First-principles data

We ran r²SCAN+rVV10 on Cu2MgBr4 (space group I-42m, no. 121) and found that its VB1–VB2 splitting is 0.00 eV.
We ran r²SCAN+rVV10 on RbAgSeCl6 (space group P312, no. 149) and found that its VB1–VB2 splitting is 0.00 eV.
When alpha-Na3PO4 (space group P-42_1c, no. 114) is calculated with r²SCAN, the VB1–VB2 splitting is 0.00 eV.
When Ag3AuSe2 (space group R32, no. 155) is calculated with r²SCAN, the VB1–VB2 splitting is 0.90 eV.
We ran r²SCAN on K2Ba(CO3)2 (space group R-3m, no. 166) and found that its VB1–VB2 splitting is 0.04 eV.
When C3H6BrLiN2 (space group P2_1/c, no. 14) is calculated with r²SCAN+rVV10, the VB1–VB2 splitting is 0.00 eV.
When Sr2CuReO6 (space group C2/m) is calculated with r²SCAN, the VB1–VB2 splitting is 0.00 eV.
We ran r²SCAN on Sc2Ni2BiSb (space group Pm) and found that its VB1–VB2 splitting is 0.00 eV.
When K2LiLuCl6 (space group Fm-3m) is calculated with r²SCAN+rVV10, the VB1–VB2 splitting is 0.00 eV.
When pyrochlore Lu2Ti2O7 is calculated with r²SCAN, the VB1–VB2 splitting is 0.00 eV.
When Rb2LiBaCl5 (space group Cmc21) is calculated with r²SCAN+rVV10, the VB1–VB2 splitting is 0.00 eV.
When CsAg3S2 (space group C2/m, no. 12) is calculated with r²SCAN, the VB1–VB2 splitting is 0.00 eV.